First-principles data

Calculations on CoNiIn12 in I4/mmm (-0.75% (110) biaxial strain) with PET-OMat-S (machine-learned potential) yield an atomic volume of 24.0 Å^3/atom.

Calculations on MgYNO in Pca2_1 with SevenNet-0 (machine-learned potential) yield a bulk modulus B0 of 108 GPa.

Calculations on ScTe in P6_3/mmc (+1.5% (10-10) biaxial strain) with optB88-vdW yield a theoretical bandgap energy of 0.00 eV.

With r2SCANh, we obtain for RbBi2NbSe6 in C2/m (remark: doubtful) a theoretical bandgap energy of 0.76 eV.

Calculations on C22H2F10O2S3 in P-1 with rVV10 (remark: doubtful) yield a hole effective mass (harmonic mean over directions) of 5.181 mₑ.

Calculations on Sc4Pd3In in R-3m with OFR2 yield an E_form of -0.77 eV per atom.

With SevenNet-0 (machine-learned potential), we obtain for Ni7Ir in P4/mmm an E_form of 0.07 eV per atom.

With PBEsol, we obtain for ordered K0.5Na2.5As in Immm a min. optical phonon freq. at Γ (imag. as negative) of 50.65 1/cm.